Simulation summary

Task: estimate the r²SCAN result for a substitutional gold impurity complexed with an interstitial oxygen atom in diamond cubic Si (charge -1, Cs symmetry, local vibrational mode: the 2nd highest of 2, mostly of atoms other than the defect's O).
Answer: kinetic energy fraction of the mode localized on the larger contributor of the 2 Si neighbors at 1.62 Å from the defect O 0.50, lesser of the fractional contributions to the mode kinetic energy from the 2 Si neighbours 1.62 Å away from the O of the defect 0.44 and proportion of the vibrational mode's kinetic energy localised on the oxygen of the defect 0.02

Task: estimate the r²SCAN result for hafnium-site tungsten complexed with an interstitial hydrogen atom in monoclinic HfO₂ (P2₁/c) (charge -1, C1 symmetry, local vibrational mode: the 2nd highest of 2, a bend or wag of H across its bond to W).
Answer: proportion of the vibrational mode's kinetic energy localised on the hydrogen of the defect 0.96

Q: What does r²SCAN give for silicon-site phosphorus complexed with a carbon self-interstitial in 4H-SiC (P6₃mc) (4H polytype, charge -1, C1 but nearly Cs symmetry, local vibrational mode: the 3rd highest of 3, in a phonon gap)?
A: The mode KE fraction on one C (1.83 Å from defect P) is 0.26, the proportion of the vibrational mode's kinetic energy localised on the phosphorus of the defect is 0.13, the fraction of the mode's kinetic energy on one C atom 1.45 Å from the defect C atom is 0.12, the proportion of the vibrational mode's kinetic energy localised on the carbon of the defect is 0.10, the kinetic energy fraction of the mode localized on a C atom near the defect is 0.08 and the mode KE fraction on one Si (1.93 Å from defect C) is 0.06.

Q: What does r²SCAN give for an interstitial hydrogen atom complexed with an oxygen self-interstitial in α-quartz SiO₂ (P3₂21) (charge +1, C1 symmetry, local vibrational mode: the highest of 3, mainly a stretch of O-H)?
A: The proportion of the vibrational mode's kinetic energy localised on the hydrogen of the defect is 0.93, the proportion of the vibrational mode's kinetic energy localised on the oxygen of the defect is 0.07 and the vibration angle of the defect's H atom with respect to the c-axis is 58 degrees.

Task: estimate the r²SCAN result for nitrogen-site sulfur complexed with an interstitial hydrogen atom in wurtzite GaN (charge 0, Cs symmetry, local vibrational mode: the 2nd highest of 3).
Answer: proportion of the vibrational mode's kinetic energy localised on the hydrogen of the defect 0.95 and vibration angle of the defect's H atom with respect to the c-axis 89 degrees

Task: estimate the r²SCAN result for silicon-site hafnium complexed with silicon-site magnesium in beta-Si₃N₄ (P6₃/m) (charge -2, C1 but nearly Cs symmetry, local vibrational mode: the highest of 4, mostly of atoms other than the defect's Mg).
Answer: KE(N)/KE(mode) for N at 1.91 Å from defect Mg (higher ratio of 2 such atoms) 0.47 and proportion of the vibrational mode's kinetic energy carried by an N neighbour 1.91 Å away from the Mg of the defect (lesser share of 2 such neighbours) 0.26